Calculated properties

When Sn at the coincidence interface of Cu(111) with N-terminated TiN(111) (one solute atom per 0.66 nm², matched at 4:3 surface cells, rotated by 30°, TiN strained by -2.4% and -2.4%) is calculated with PBEsol (remark: the same calculation in r2SCAN missed its lab check; an idealized interface, with no sites tried inside the TiN), the Δ(2γ_int) per solute atom in the Rice-Wang model, solute on the Cu fracture surface (negative = embrittling) is -1.45 eV.
When F at the Σ3 (111)[1-10] symmetric tilt grain boundary in fcc Rh (one solute atom per 0.75 nm²) is calculated with r2SCAN (remark: only its sign was checked against measurements; the host has moments that may be an artifact), the change in Griffith work of interfacial separation per solute atom (Rice-Wang, negative if embrittling), solute kept at the site where cleavage finds it is -2.57 eV and the areal change in separation energy caused by the solute, with no solute rearrangement to other sites on the fracture surface is -0.55 J/m^2.
We ran RPBE on fcc Cu Σ11 (113)[11̄0] symmetric tilt grain boundary containing F solute (area per solute atom of 0.85 nm²) (remark: only its sign in r2SCAN was checked against measurements) and found that its Rice-Wang strengthening energy per solute atom (positive = strengthening, negative = embrittling), solute in its most stable site on either fracture surface is -2.22 eV.
We ran r2SCAN on the Mo_Cu substitutional defect at the (101) symmetric [010]-tilt grain boundary in θ-CuAl₂ (area per solute atom of 0.92 nm²) (remark: not checked against measurements; a lower structure of the clean boundary exists) and found that its Rice-Wang strengthening energy per solute atom (positive = strengthening, negative = embrittling), solute in its most stable site on either fracture surface is 0.09 eV, its change in ideal work of separation per area, solute in its most stable free-surface site on either side is 0.02 J/m^2 and its energy to transfer the solute from a substitutional site in bulk CuAl₂ to its most stable site on either fracture surface is -0.17 eV.
We ran RPBE on W replacing Si at the (113) twin boundary in C54-phase TiSi₂ (Γ = 1/0.72 atoms/nm², orthorhombic axes labelled so that a < b < c) (remark: not checked against measurements; the fracture surfaces are metastable) and found that its change in Griffith work of interfacial separation per solute atom (Rice-Wang, negative if embrittling), solute kept at the site where cleavage finds it is 1.01 eV.
We ran PBEsol on Si at the Σ11 symmetric tilt grain boundary of bcc Mo with boundary plane (113) and tilt axis [11̄0] (area per solute atom of 0.99 nm²) (remark: only its sign in r2SCAN was checked against measurements) and found that its change in Griffith work of interfacial separation per solute atom (Rice-Wang, negative if embrittling), solute kept at the site where cleavage finds it is -0.25 eV.
We ran PBEsol on P substituting for Si at the coincidence interface of C54 TiSi2(001) with Si-terminated 3C-SiC(111) (solute density one per 0.59 nm², 3:7 coincidence cell, 10.7° rotation, SiC strained by 1.6% and 1%, cell setting with a shortest and c longest) (remark: the same calculation in r2SCAN missed its lab check; an idealized interface, with no sites tried inside the SiC) and found that its Rice-Wang embrittlement energy per solute atom, signed negative for embrittlers and positive for cohesion enhancers, solute ending up on the TiSi₂ fracture surface is -0.44 eV.
We ran PBEsol on Si at the coincidence interface of Cu(111) with bcc Ta(110) (one solute atom per 0.78 nm², matched at 14:10 surface cells, rotated by 10.2°, Ta strained by 3.1% and -2.7%) (remark: the same calculation in r2SCAN missed its lab check; an idealized interface, with no sites tried inside the Ta; the conductor would break within itself first) and found that its Δ(2γ_int) per solute atom in the Rice-Wang model, solute on the Ta fracture surface (negative = embrittling) is 0.20 eV.
When O at the (11-21)[1-100] symmetric tilt grain boundary in hcp Ru (one solute atom per 0.84 nm²) is calculated with r2SCAN (remark: only its sign was checked against measurements; the host has moments that may be an artifact), the change in Griffith work of interfacial separation per solute atom (Rice-Wang, negative if embrittling), solute kept at the site where cleavage finds it is -3.62 eV and the areal change in separation energy caused by the solute, with no solute rearrangement to other sites on the fracture surface is -0.69 J/m^2.
We ran RPBE on Th at the Ir Σ3 (112)[11̄0] symmetric tilt GB (fcc) (area per solute atom of 0.72 nm²) (remark: only its sign in r2SCAN was checked against measurements) and found that its change in Griffith work of interfacial separation per solute atom (Rice-Wang, negative if embrittling), solute kept at the site where cleavage finds it is -1.87 eV.
When P substituting for Mo at the coincidence interface of tetragonal MoSi₂(110) with Ti-terminated TiN(111) (one impurity atom per 0.71 nm², near-coincidence match of 4:9 surface cells, in-plane rotation 0.1°, misfit accommodated by straining TiN 0.9% and 0.6%) is calculated with PBEsol (remark: the same calculation in r2SCAN missed its lab check; an idealized interface, with no sites tried inside the TiN; the conductor would break within itself first), the Rice-Wang embrittlement energy per solute atom, signed negative for embrittlers and positive for cohesion enhancers, solute ending up on the TiN fracture surface is -2.24 eV.
We ran PBEsol on B at the coincidence interface of Rh(111) with O-terminated α-quartz SiO2(0001) (one solute atom per 0.81 nm², matched at 13:4 surface cells, rotated by 13.9°, SiO2 strained by -1.5% and -1.5%) (remark: the same calculation in r2SCAN missed its lab check; an idealized interface, with no sites tried inside the SiO2; the fracture surfaces are metastable; the bare oxygen-rich face may have a lower form) and found that its Δ(2γ_int) per solute atom in the Rice-Wang model, solute on the Rh fracture surface (negative = embrittling) is 0.80 eV.
When Ag at the Cu(111)/TaN(0001) coincidence interface with N-terminated WC-type TaN (one impurity atom per 0.66 nm², near-coincidence match of 4:3 surface cells, in-plane rotation 30°, misfit accommodated by straining TaN -0.6% and -0.6%) is calculated with RPBE (remark: the same calculation in r2SCAN missed its lab check; an idealized interface, with no sites tried inside the TaN; the fracture surfaces are metastable), the Rice-Wang embrittlement energy per solute atom, signed negative for embrittlers and positive for cohesion enhancers, solute ending up on the TaN fracture surface is -0.24 eV.
We ran PBEsol on substitutional S on the Sc site at the Al₃Sc(111)/Ru(0001) coincidence interface (one impurity atom per 0.87 nm², near-coincidence match of 3:13 surface cells, in-plane rotation 16.1°, misfit accommodated by straining the ruthenium 2.7% and 2.7%) (remark: the same calculation in r2SCAN missed its lab check; an idealized interface, with no sites tried inside the Ru; the conductor would break within itself first) and found that its Rice-Wang embrittlement energy per solute atom, signed negative for embrittlers and positive for cohesion enhancers, solute ending up on the Al₃Sc fracture surface is -0.31 eV.
We ran r2SCAN on Si on a Ni site at the Σ9 (221)[11̄0] symmetric tilt grain boundary of CsCl-structured NiAl (area per solute atom of 0.74 nm²) (remark: not checked against measurements; the cut leaves faces that lie above the crystal's plain ones) and found that its change in Griffith work of interfacial separation per solute atom (Rice-Wang, negative if embrittling), solute kept at the site where cleavage finds it is -1.13 eV, its areal change in separation energy caused by the solute, with no solute rearrangement to other sites on the fracture surface is -0.25 J/m^2 and its FS segregation energy of the solute from a substitutional site in bulk NiAl, solute remaining at the site exposed by cleavage (negative = bound) is -2.90 eV.
We ran RPBE on Cl substituting for Si at the coincidence interface of tetragonal WSi₂(110) with Ti-terminated TiN(111) (one impurity atom per 0.71 nm², near-coincidence match of 4:9 surface cells, in-plane rotation 0.2°, misfit accommodated by straining TiN 1.2% and 0.4%) (remark: the same calculation in r2SCAN missed its lab check; an idealized interface, with no sites tried inside the TiN; the conductor would break within itself first) and found that its Rice-Wang embrittlement energy per solute atom, signed negative for embrittlers and positive for cohesion enhancers, solute ending up on the TiN fracture surface is -4.83 eV.
When interstitial C at the coincidence interface of B20 CoSi(001) with Ti(0001) (one solute atom per 1.15 nm², matched at 6:15 surface cells, rotated by 0°, Ti strained by 3.4% and -0.5%) is calculated with RPBE (remark: the same calculation in r2SCAN missed its lab check; an idealized interface, with no sites tried inside the Ti; the partner has distorted; the interface was relaxed in a higher electronic state; a lower, rearranged form isn't counted; the conductor would break within itself first), the Δ(2γ_int) per solute atom in the Rice-Wang model, solute on the Ti fracture surface (negative = embrittling) is 0.04 eV.
We ran PBEsol on P substituting for Co at the Σ5 (310)[001] symmetric tilt grain boundary in fluorite CoSi2 (one solute atom per 0.89 nm²) (remark: not checked against measurements; the fracture surfaces are metastable) and found that its change in Griffith work of interfacial separation per solute atom (Rice-Wang, negative if embrittling), solute kept at the site where cleavage finds it is -1.44 eV.
When Al at the coincidence interface of Mo(001) with TiN(001) (one solute atom per 0.79 nm², matched at 8:9 surface cells, rotated by 45°, TiN strained by -0.7% and -0.7%) is calculated with r2SCAN (remark: this method missed its lab check; an idealized interface, with no sites tried inside the TiN), the Δ(2γ_int) per solute atom in the Rice-Wang model, solute on the Mo fracture surface (negative = embrittling) is -0.13 eV and the ΔW_sep per unit area, solute staying with the Mo slab on separation is -0.03 J/m^2.
When C solute atom at a CSL interface of Cu(111) and Ru(0001) (one impurity atom per 0.72 nm², near-coincidence match of 13:12 surface cells, in-plane rotation 16.1°, misfit accommodated by straining the ruthenium -2.7% and -2.7%) is calculated with RPBE (remark: the same calculation in r2SCAN missed its lab check; an idealized interface, with no sites tried inside the Ru; the conductor would break within itself first), the Δ(2γ_int) per solute atom in the Rice-Wang model, solute on the Cu fracture surface (negative = embrittling) is 1.82 eV.
When Ta_Rh at the Σ3 (112)[11̄0] STGB in CsCl-type RhAl (area per solute atom of 0.87 nm²) is calculated with PBEsol (remark: not checked against measurements), the Rice-Wang strengthening energy per solute atom (positive = strengthening, negative = embrittling), solute in its most stable site on either fracture surface is 0.11 eV.
We ran r2SCAN on Cu at the coincidence interface of Ir(111) with O-terminated α-quartz SiO2(0001) (one solute atom per 0.83 nm², matched at 13:4 surface cells, rotated by 13.9°, SiO2 strained by -0.4% and -0.4%) (remark: this method missed its lab check; an idealized interface, with no sites tried inside the SiO2; the partner has distorted; the fracture surfaces are metastable; the bare oxygen-rich face may have a lower form) and found that its Δ(2γ_int) per solute atom in the Rice-Wang model, solute on the Ir fracture surface (negative = embrittling) is 0.54 eV and its ΔW_sep per unit area, solute staying with the Ir slab on separation is 0.10 J/m^2.
When F at the coincidence interface of Rh(111) with Ta-terminated WC-type TaN(0001) (one solute atom per 1.00 nm², matched at 16:13 surface cells, rotated by 13.9°, TaN strained by 1.5% and 1.5%) is calculated with r2SCAN (remark: this method missed its lab check; an idealized interface, with no sites tried inside the TaN; the host has moments that may be an artifact; the conductor would break within itself first), the Δ(2γ_int) per solute atom in the Rice-Wang model, solute on the Rh fracture surface (negative = embrittling) is -0.78 eV and the ΔW_sep per unit area, solute staying with the Rh slab on separation is -0.12 J/m^2.
When S at the coincidence interface of Rh(111) with N-terminated TiN(111) (one solute atom per 1.00 nm², matched at 16:13 surface cells, rotated by 13.9°, TiN strained by -0.4% and -0.4%) is calculated with r2SCAN (remark: this method missed its lab check; an idealized interface, with no sites tried inside the TiN; the host has moments that may be an artifact), the Rice-Wang embrittlement energy per solute atom, signed negative for embrittlers and positive for cohesion enhancers, solute ending up on the TiN fracture surface is 0.72 eV and the change in work of separation per unit area, solute on the TiN fracture surface is 0.12 J/m^2.